Within PBEsol+DMFT at 600 K with U = 3 eV and J = 0.1 eV, Sr2RuNbO6 in I4/m (u: 3.0, j: 0.1, double counting: following, bands: pbesol, kelvin: 600) is found to have a relative DMFT spectral weight of the magnetic ions at the poorer gap edge (taken as 0 for no gap or a gap set by a wide band) of 0.00 %.
ordered Sr₀.₅Ca₀.₅P in P-62m was studied in the RPA on the bulk modulus (on r2SCAN's orbitals), where its random phase approximation (RPA) bulk modulus B equals 54.4 GPa.